Simulation summary

## Cl-passivated 2×1 Ge(100) surface with each dimer atom capped by a single Cl, one impact of a neutral 25 eV Ar atom, θi = 0°, b = 0.71 Å from Ge at −2.6 Å and 1.29 Å from Ge at −4.0 Å relative to the top, T_slab = 0 K
r2SCAN molecular dynamics results
remark: not checked against measurements; one trajectory, not a mean
final kinetic energy of the scattered Ar atom: 3.25 eV
fraction of incident energy retained by the reflected Ar: 13.0 %
off-normal exit angle of the reflected Ar projectile: 10 degrees
scattering angle of reflected Ar relative to the incident direction: 170 degrees

## bare W(110) plus 14.2 F/nm², one impact of a neutral 25 eV Ar atom, θ = 0°, impact point 0.1 Å from the topmost atom, F, trajectory 0.08 Å from F sitting 1.6 Å above the top and 1.37 Å from top-level W, T = 0 K
r2SCAN molecular dynamics results
remark: not checked against measurements; one trajectory, not a mean
final kinetic energy of the scattered Ar atom: 1.38 eV
fraction of incident energy retained by the reflected Ar: 5.5 %
off-normal exit angle of the reflected Ar projectile: 40 degrees
scattering angle of reflected Ar relative to the incident direction: 140 degrees

## monolayer WSe₂, one impact of a neutral 25 eV Ar atom, normal incidence, aimed at a point 0.1 Å from the middle of the widest gap between the top atoms, trajectory passing 1.81 Å and 1.94 Å from two topmost Se atoms, slab at 0 K
r2SCAN molecular dynamics results
remark: not checked against measurements; one trajectory, not a mean
final kinetic energy of the scattered Ar atom: 4.86 eV
fraction of incident energy retained by the reflected Ar: 19.4 %
off-normal exit angle of the reflected Ar projectile: 1 degrees
scattering angle of reflected Ar relative to the incident direction: 179 degrees